Computed values

amorphous InGaZnO4 quenched at 3 K/ps, In atom (neighbours O at 2.06, 2.15, 2.23, 2.25, 2.27 and 2.33 Å; nearest metal Ga at 2.96 Å; 2.87 Å from the defect) at interstitial H (charge 0; as H on metal; nearest metals Zn at 1.7 Å, Ga at 2.2 Å, Ga at 2.7 Å, In at 2.9 Å and Zn at 3.2 Å) | r²SCAN (remark: a learned potential made the glass; this method's Ga and In couplings were 30 to 70% too small in two measured radicals; the isotropic part lacks core polarization; this form is never the stable one in HSE06) | isotropic ¹¹⁵In hyperfine coupling -40.8 MHz | principal ¹¹⁵In hyperfine value (smallest in size) -39.6 MHz | principal ¹¹⁵In hyperfine value (middle in size) -40.5 MHz | principal ¹¹⁵In hyperfine value (largest in size) -42.3 MHz
amorphous 1:1:2 indium-gallium-zinc oxide, In atom (neighbours O at 2.08, 2.09, 2.11, 2.24 and 2.28 Å; nearest metal Zn at 3.07 Å; 4.08 Å from the defect) at interstitial H (charge 0; as H on metal; nearest metals Zn at 1.6 Å, Zn at 2.1 Å, Zn at 2.8 Å, Zn at 3.2 Å and In at 3.3 Å) | r²SCAN (remark: a learned potential made the glass; the structure isn't a minimum in HSE06; this method's Ga and In couplings were 30 to 70% too small in two measured radicals; the isotropic part lacks core polarization; this form is never the stable one in HSE06) | isotropic ¹¹⁵In hyperfine coupling -25.4 MHz | principal ¹¹⁵In hyperfine value (smallest in size) -23.1 MHz | principal ¹¹⁵In hyperfine value (middle in size) -26.1 MHz | principal ¹¹⁵In hyperfine value (largest in size) -26.8 MHz
amorphous 5:1:6 indium-gallium-zinc oxide, In atom (neighbours O at 2.10, 2.13, 2.17, 2.20 and 2.22 Å; nearest metal Zn at 2.99 Å; 2.16 Å from the defect) at an O vacancy holding one H (charge 0; as H on metal; the missing O was bonded to 1 In and 3 Zn; nearest metals Zn at 1.9 Å, Zn at 2.0 Å, In at 2.2 Å, Zn at 2.2 Å and Zn at 3.1 Å) | HSE06 on r2SCAN geometries (remark: not checked against measurements; a learned potential made the glass; it may ionize in a larger cell; this method's Ga and In couplings were 30 to 70% too small in two measured radicals; the isotropic part lacks core polarization; this form is never the stable one in HSE06) | isotropic ¹¹⁵In hyperfine coupling 163 MHz | principal ¹¹⁵In hyperfine value (smallest in size) 156 MHz | principal ¹¹⁵In hyperfine value (middle in size) 157 MHz | principal ¹¹⁵In hyperfine value (largest in size) 177 MHz